We ran PET-OMat-S (machine-learned potential) on aluminum-site zinc in AlBP2 (space group Pmn21, #31) (1 out of 8) and found that its substitution energy is 0.8 eV.
We ran r2SCAN+D3(BJ)-ATM on niobium-site iridium (6-fold site) in Nb3Sr2CsO10 (space group P4/mmm, #123) (1 out of 6) and found that its substitution energy is 7.7 eV.
We ran PBEsol on tin-site lead in InSnAuSe3 (space group Cmcm, #63) (1 out of 6) and found that its substitution energy is 0.0 eV.
We ran r²SCAN on strontium-site barium in Pt3SrP (space group C2/m, #12) (1 out of 6) (remark: doubtful: the cells may differ in a second way, such as a distortion that only some of them made, so their differences needn't come from the stated change) and found that its substitution energy is 0.3 eV.